{"compound": "a free-standing (-111) film of 6 cation layers cut from monoclinic (P21/c) HfO2", "system": "bare, doped with 2 Lu for Hf and 1 O vacancy per 44 Å² cell, dopants in the outermost cation layer", "method": "one-shot HSE06 on r2SCAN+rVV10 orbitals and geometries", "remark": "the same calculation in r2SCAN+rVV10 missed its lab check", "segregation energy from the film's middle (negative if favorable) [eV per Lu]": -0.875}